crystal; space group; system; functional; result
chalcopyrite LiInTe2; -; antimony replacing tellurium (Sb_Te); the study of a defect (r2SCAN+rVV10, along one configuration coordinate); "room-temperature linewidth of the acceptor emission band 0.31 eV; Huang-Rhys factor of the defect 13.0"
PdPbSn(201) surface; Cmce, No. 64; -; r2SCAN; workfunction 4.19 eV
Hf8B4O3; R-3m, No. 166; -; r2SCAN; formation energy per atom -1.48 eV atom⁻¹
Li2Cr2O7; P-1, No. 2; -; HSE06; calculated band gap E_g 3.67 eV